At the PBE0-D3(BJ)//ωB97X-D3(BJ) level, electron-impact cracking of IrClBr3 gas to IrClBr2⁺ + Br + 2e⁻ (remark: not checked against measurements; a ground state's spin is unsure) shows a thermochemical threshold energy at 0 K of 11.02 eV.

At the PBE0-D3(BJ)//ωB97X-D3(BJ) level, the gas-phase dissociative ionization e⁻ + TaCl4(OiPr) → TaCl4 + OiPr⁺ (rearranged) + 2 e⁻ (remark: not checked against measurements) shows a thermochemical threshold energy at 0 K of 9.75 eV.

According to B2GP-PLYP-D3(BJ)//ωB97X-D3(BJ), the gas-phase dissociative electron attachment e⁻ + MoCl4(OtBu) → MoCl3(OtBu)⁻ + Cl (remark: not checked against measurements) has a thermochemical threshold energy at 0 K of 0.48 eV.

At the r2SCAN-D4//ωB97X-D3(BJ) level, the gas-phase ion-pair formation e⁻ + Te(vinyl)2 → Te(vinyl)⁻ + C2H3⁺ + e⁻ (remark: not checked against measurements) shows a thermochemical threshold energy at 0 K of 9.27 eV.

According to r2SCAN-D4//ωB97X-D3(BJ), the gas-phase dissociative ionization e⁻ + BMe3(NMe3) → BMe2(NMe3) + CH3⁺ + 2 e⁻ (remark: not checked against measurements) has a thermochemical threshold energy at 0 K of 13.80 eV.

According to CCSD(T)//ωB97X-D3(BJ), the gas-phase ion-pair formation e⁻ + GaMe2(OMe) → GaMe(OMe)⁺ + CH3⁻ + e⁻ (remark: not checked against measurements) has a thermochemical threshold energy at 0 K of 9.76 eV.

According to ωB97M-V//ωB97X-D3(BJ), the gas-phase dissociative electron attachment e⁻ + AuMe2 → AuMe + CH3⁻ (remark: not checked against measurements) has a thermochemical threshold energy at 0 K of 1.03 eV.

According to r2SCAN-D4//ωB97X-D3(BJ), the gas-phase dissociative ionization e⁻ + GaMe2(Me-amd) → GaMe2 + Me-amd⁺ (rearranged) + 2 e⁻ (Me-amd: N,N'-dimethylacetamidinato) (remark: not checked against measurements) has a thermochemical threshold energy at 0 K of 12.22 eV.

According to r2SCAN-D4//ωB97X-D3(BJ), the electron-induced dipolar dissociation of gaseous ZrI2 into I⁻ and ZrI⁺ (remark: not checked against measurements) has a thermochemical threshold energy at 0 K of 7.35 eV.

According to CCSD(T)//ωB97X-D3(BJ), the gas-phase dissociative ionization e⁻ + MoBr3 → MoBr2 + Br⁺ + 2 e⁻ (remark: not checked against measurements) has a thermochemical threshold energy at 0 K of 14.96 eV.

According to CCSD(T)//ωB97X-D3(BJ), the gas-phase dissociative electron attachment e⁻ + TiO(OH) → TiO + OH⁻ (remark: not checked against measurements; some of this molecule's thresholds have a large triples correction) has a thermochemical threshold energy at 0 K of 2.92 eV.

According to CCSD(T)//ωB97X-D3(BJ), the gas-phase dissociative ionization e⁻ + InMe(NCO) → InMe + NCO⁺ + 2 e⁻ (remark: not checked against measurements) has a thermochemical threshold energy at 0 K of 14.25 eV.

At the PBE0-D3(BJ)//ωB97X-D3(BJ) level, the gas-phase dissociative electron attachment e⁻ + ZrF2(NMe2)2 → ZrF(NMe2)2⁻ + F (remark: not checked against measurements) shows a thermochemical threshold energy at 0 K of 6.32 eV.

According to PBE0-D3(BJ)//ωB97X-D3(BJ), the gas-phase dissociative electron attachment e⁻ + Si(nPr)F2 → Si(nPr)F⁻ + F (remark: not checked against measurements) has a thermochemical threshold energy at 0 K of 4.62 eV.

According to PBE0-D3(BJ)//ωB97X-D3(BJ), the gas-phase dissociative ionization e⁻ + Y(MeCp)2 → Y(MeCp)⁺ + MeCp + 2 e⁻ (remark: not checked against measurements) has a thermochemical threshold energy at 0 K of 9.40 eV.

According to CCSD(T)//ωB97X-D3(BJ), the dissociative attachment of a free electron to WF3(OH) (gas phase, products WF2(OH)⁻ and F) (remark: not checked against measurements) has a thermochemical threshold energy at 0 K of 4.33 eV.

According to PBE0-D3(BJ)//ωB97X-D3(BJ), the gas-phase dissociative ionization e⁻ + MoF4(OH) → MoF4 + OH⁺ + 2 e⁻ (remark: not checked against measurements) has a thermochemical threshold energy at 0 K of 16.22 eV.

According to PBE0-D3(BJ)//ωB97X-D3(BJ), the gas-phase dissociative ionization e⁻ + Ir(C5Me5)(C2H4)2 → Ir(C5Me5)(C2H4) + C2H4⁺ + 2 e⁻ (remark: not checked against measurements) has a thermochemical threshold energy at 0 K of 12.36 eV.

According to B2GP-PLYP-D3(BJ)//ωB97X-D3(BJ), the dissociative attachment of a free electron to ZrCl2I (gas phase, products ZrClI⁻ and Cl) (remark: not checked against measurements; a ground state's spin is unsure) has a thermochemical threshold energy at 0 K of 3.73 eV.

According to B2GP-PLYP-D3(BJ)//ωB97X-D3(BJ), the gas-phase dissociative electron attachment e⁻ + dmbd → CH3CCH2⁻ + CH3CCH2 (parent molecule: 2,3-dimethyl-1,3-butadiene) (remark: not checked against measurements) has a thermochemical threshold energy at 0 K of 4.02 eV.

According to B2GP-PLYP-D3(BJ)//ωB97X-D3(BJ), the gas-phase dissociative ionization e⁻ + TeH(tBu) → TeH⁺ + tBu + 2 e⁻ (remark: not checked against measurements) has a thermochemical threshold energy at 0 K of 10.97 eV.

At the ωB97M-V//ωB97X-D3(BJ) level, the gas-phase ion-pair formation e⁻ + SiCl2(NHMe2) → SiCl(NHMe2)⁺ + Cl⁻ + e⁻ (remark: not checked against measurements) shows a thermochemical threshold energy at 0 K of 6.74 eV.

At the CCSD(T)//ωB97X-D3(BJ) level, the gas-phase ion-pair formation e⁻ + SnH2Me → SnH2⁺ (as loosely held pieces) + CH3⁻ + e⁻ (remark: not checked against measurements) shows a thermochemical threshold energy at 0 K of 9.39 eV.

According to PBE0-D3(BJ)//ωB97X-D3(BJ), the gas-phase dissociative ionization e⁻ + Nb(NtBu)H3 → NbH3⁺ + NtBu + 2 e⁻ (remark: not checked against measurements) has a thermochemical threshold energy at 0 K of 13.84 eV.